According to r²SCANh, ScCd3AlO6 (R3m, #160) (external pressure of 12 GPa) has a computed band gap of 1.79 eV.
According to DFT-HSE06, Ta2W3CN4 (P-6m2) (on the lattice of Ta2Nb3CN4) has a computed band gap of 0.00 eV.
According to r²SCAN50, MgInAlO4 (R3m, #160) ([0001] axis strained by +2%, remaining dimensions unchanged) has a computed band gap of 7.54 eV.
According to DFT (LDA), AlInPBi (Pmm2, #25) has a computed band gap of 0.00 eV.
According to DFT-HSE06, ordered ZnS0.5Te0.5 (P3m1, #156) (uniaxial strain ε = +1.5% along [0001]) has a computed band gap of 1.16 eV. Measurements on unstrained ZnS0.5Te0.5 (alloy) find a band gap of 2.36 eV.
According to HSE12, V6B3C (Amm2, #38) has a computed band gap of 0.00 eV.
At the DFT-HSE06 level, RuAlO4 (P2_1/c, #14) (remark: doubtful) shows a computed band gap of 0.84 eV.
At the HSE03 level, AgScAu2Si2 (Amm2, #38) shows a computed band gap of 0.00 eV.
At the r²SCAN+D3(BJ) level, PtNiSe4 (P2/m, #10) (cell parameters taken from PtNiS4) shows a computed band gap of 0.00 eV.
According to DFT-HSE06, V4SiC2S (P-6m2) has a computed band gap of 0.00 eV.
According to DFT-PBEsol, RbCdYBr5Cl (P1, #1) (uniaxial strain ε = +2% along [001]) has a computed band gap of 3.37 eV.
According to DFT-HSE06, Zr2AuAl2 (P4/mbm, #127) has a computed band gap of 0.00 eV.